{"compound": "methylated amorphous SiO₂ as a model for SiOCH, with 2.8 Si–CH₃ nm⁻² and 1.4 OH nm⁻²", "system": "reaction O-H* + MoOCl4 → O-MoCl4(OH)*, 1.45 nm² cell, gas at 10 Pa", "method": "transition-state theory on HSE06-D3(BJ)//r2SCAN+rVV10", "remark": "r2SCAN+rVV10 missed its lab check on sticking probabilities; one patch of a glass that a learned potential made; the slab may have a lower form; with estimated vibrations", "log10 of the rate constant from the adsorbed state in s⁻¹ at 250 °C": -1.2}